Simulation summary

GaP (F-43m, No. 216), substitutional Si on the P site at the Ga core of the Lomer edge dislocation, Burgers vector 1/2⟨110⟩, line along ⟨110⟩, glide plane (001), core structure: 5/7 ring, one defect per 15.4 Å of line; HSE06 on r²SCAN geometries (remark: not checked against measurements; includes the potential of a charged line, which depends on the cell; the crystal between the cell's cores is strongly sheared); ε(+1/-1) − E_VBM,bulk at the core 0.71 eV